Calculated properties

Within r2SCAN, an Ag dopant on a Pd site (Ag_Pd) (site 3 of 3) in Pd8SbP2 (C2/m) (dopant: Ag, 12.5%) is found to have a density of states within about 0.4 eV of the Fermi level of 0.360 states/eV per atom.
Within r2SCAN, Cu4Nb5Si4 (I4/m) is found to have a density of states within about 0.4 eV of the Fermi level of 0.313 states/eV per atom.
A Sn dopant on a Ru site (Sn_Ru) (site 2 of 2) in 6H-RuBaO3 (P6_3/mmc) (1 in every 6 substituted) was studied in TM, where its density of states within about 0.4 eV of the Fermi level equals 0.638 states/eV per atom.
Within optB88-vdW, Y2PtNi3Si4 (P-4m2) is found to have a density of states within about 0.4 eV of the Fermi level of 0.471 states/eV per atom.